First-principles data

PBEsol+D3(BJ) predicts that Ge_Cu in chalcopyrite copper aluminium ditelluride (1-in-8 replacement) (remark: doubtful: it includes the strain energy of another functional's geometry) has a ΔE_sub of 2.29 eV.
AM05 gives Pt_Au (site 4 of 4) in tetragonal CaAu4Al8Si (P4mm) (1-in-8 replacement) (remark: doubtful: it includes the strain energy of another functional's geometry) a ΔE_sub of -0.97 eV.
PBEsol gives As_Se (site 3 of 4) in triclinic RbSb2Se4 (P-1) (1-in-24 replacement) (remark: doubtful: this method may have relaxed the cell to another structure than the given one) a ΔE_sub of 1.51 eV.
rVV10 predicts that Sb_Hf (site 2 of 3) in trigonal Hf3ZrS7Se (P3m1) (1-in-12 replacement) has a ΔE_sub of 4.25 eV.
AM05 predicts that Al_Cd (site 2 of 2) in monoclinic Ba2Cd2As3 (C2/m) (1-in-12 replacement) (remark: doubtful: it includes the strain energy of another functional's geometry) has a ΔE_sub of 0.12 eV.
r2SCAN+rVV10 predicts that H substituting for O (site 3 of 3) in Ta2Cr2O11 (R-3m) (1 in 22) (remark: doubtful) has a ΔE_sub of 3.01 eV.
r2SCAN+rVV10 predicts that Br_P (site 2 of 2) in orthorhombic cadmium diphosphide (Pna21) (1-in-16 replacement) has a ΔE_sub of 0.16 eV.
PET-MAD-S 1.6 (machine-learned potential) predicts that Sn_Al (9-fold site) in orthorhombic PdAl3 (Pnma) (1-in-24 replacement) has a ΔE_sub of 0.74 eV.
HSE06 gives Si_Bi in cubic bismuth orthogermanate (I-43d) (1-in-8 replacement) a ΔE_sub of -0.95 eV.
HSE06 predicts that B_C (next to 2 Ge and 2 Si) in monoclinic Ge3Si7C2 (Cm) (1-in-6 replacement) (remark: doubtful: it includes the strain energy of another functional's geometry) has a ΔE_sub of -0.45 eV.
BLYP gives Hf substituting for Ta in TaP (I41md) (1 in 18) (remark: doubtful: it includes the strain energy of another functional's geometry) a ΔE_sub of -0.49 eV.
BEEF-vdW predicts that Sb_Ge (site 2 of 2) in tetragonal Y8Ge5S (I-4) (1-in-10 replacement) (remark: doubtful: it includes the strain energy of another functional's geometry) has a ΔE_sub of -0.11 eV.
PBEsol predicts that Ag_Mg in tetragonal Li2MgCdBi2 (P-4m2) (1-in-4 replacement) has a ΔE_sub of 1.01 eV.
AM05 gives Be_In in delafossite copper indium oxide (R-3m) (1-in-7 replacement) (remark: doubtful: it includes the strain energy of another functional's geometry) a ΔE_sub of -0.07 eV.
r²SCAN predicts that Sc_Y (next to 1 As, 2 P and 3 Te) in rhombohedral Y8AsP3Te4 (R-3m) (1-in-16 replacement) has a ΔE_sub of 0.58 eV.
r²SCAN gives Ta_Pd in CsCl-type PdCu (1-in-16 replacement) a ΔE_sub of -0.24 eV.
r2SCAN+SOC predicts that Ga_Si in cubic CaPtSi (P213) (1-in-16 replacement) (remark: doubtful) has a ΔE_sub of 0.52 eV.
HSE06 gives Ge_As in monoclinic LiSeAsS (Cm) (1-in-8 replacement) (remark: doubtful: it includes the strain energy of another functional's geometry) a ΔE_sub of 0.19 eV.
PET-OMat-S (machine-learned potential) gives Cd_Bi (site 2 of 2) in rhombohedral ScBi2InO6 (R3) (1-in-8 replacement) a ΔE_sub of 0.79 eV.
PET-OMAD-S (machine-learned potential) predicts that Bi_As (8-fold site) in monoclinic niobium diarsenide (C2/m) (1-in-24 replacement) has a ΔE_sub of 1.42 eV.
AM05 predicts that La substituting for Ba in Ba2Pd3Ga4Sn (C222) (1 in 6) (remark: doubtful: it includes the strain energy of another functional's geometry) has a ΔE_sub of -0.48 eV.
PET-OMAD-S (machine-learned potential) predicts that Sr substituting for Rb in Rb2KCoH6 (Fm-3m) (1 in 8) has a ΔE_sub of -0.97 eV.
PET-OMat-S (machine-learned potential) gives Ba_Y in hexagonal yttrium(III) oxide (P-3m1) (1-in-18 replacement) a ΔE_sub of 4.27 eV.
PBEsol gives a vanadium dopant on a zirconium site in monoclinic zirconium disilicide (C2/c) (1-in-10 replacement) a ΔE_sub of 1.80 eV.